PdRuSc2 (P4/mmm, #123) was studied in LDA (VWN), where its theoretical VBM–CBM gap equals 0.00 eV.

The (11-20) facet of BaSbAsO6 (P312, #149) (7.7 Å film) was studied in DFT-PBEsol, where its surface energy σ equals 0.93 J/m2.

Within SOGGA11, Hf substituting for Zr (next to 12 Co and 4 Zr) in Zr3Co8In (P3m1) (16.7% Hf) is found to have an electronic DOS in a window of about ±0.4 eV centered on the Fermi energy of 1.329 states/eV per atom, an electron spin polarization in an energy window around E_F of -16.27 %, a net spin magnetic moment per cell of 6.957 μB and a largest single-site spin moment (m_max) of 0.577 μB.

Within DFT-PBEsol, AlAuSr (Pnma, #62) is found to have a theoretical VBM–CBM gap of 0.00 eV.

AuAgSn2 (P21/m) was studied in DFT-r2SCAN (remark: doubtful: it relaxed to a cell whose proportions differ from the given one's by over 8%), where its mean atomic volume equals 22.2 Å3/atom.

Within DFT-PBEsol, the point defect Ti_Zr in MoZr2B6 (P6/mmm, #191) (1 in 12) is found to have an a of 5.359 Å, a cell parameter along the c axis of 3.427 Å, a ⟨d_NN⟩ (dopant site, 12-fold coordination) of 2.448 Å and a relative change in volume per atom of -0.870 %.

The (100) surface of Li4CuNCl2 (Immm) (7.2 Å film) was studied in DFT-PBEsol, where its CBM depth below vacuum equals 2.94 eV.

RhNb4Ti4 (I4/mmm, #139) was studied in DFT-r2SCAN, where its electronic DOS in a window of about ±0.2 eV centered on the Fermi energy equals 1.419 states/eV per atom.

Within DFT-r2SCAN, the (100) facet of SnNiBaGe2 (I4mm, #107) (9.1 Å film) is found to have a surface energy σ of 0.67 J/m2.

Within DFT (LDA), the point defect Vac_Pb[0] (site 2 of 4) in Cd2Pb4Se3Te3 (Cm, #8) (36-atom cell, from the pure elements) (remark: doubtful: it includes the strain energy of another functional's geometry) is found to have a formation energy E_f of 1.59 eV.

Within DFT-HSE06, the (110) facet of Fe2Sc3Mg (P4/mmm, #123) (6.6 Å film) (remark: doubtful: it includes the strain energy of another functional's geometry) is found to have a surface energy σ of 0.68 J/m2.

The point defect Vac_Ta[0] (site 2 of 2) in NbTaAsP (Cc, #9) (32-atom cell, from the pure elements) was studied in PET-OMat-S (machine-learned potential), where its formation energy E_f equals 2.89 eV.

Ti2La4N4Te3S (Amm2, #38) was studied in SevenNet-l3i5 (machine-learned potential), where its bulk elastic modulus equals 57 GPa.

The point defect Ge_C in Mn23C6 (Fm-3m, #225) (1 in 6) was studied in DFT-r2SCAN (remark: doubtful: it includes the strain energy of another functional's geometry), where its substitutional energy equals 1.64 eV.

A (100) film of BaAg2Ge2 (about 9 Å thick) was studied in DFT-HSE06, where its theoretical VBM–CBM gap equals 0.00 eV.

Within rVV10, the point defect Vac_Se[0] (site 1 of 2) in NbHf2Se2Te4 (P3m1, #156) (36-atom cell, from the pure elements) is found to have a formation energy E_f of 3.87 eV.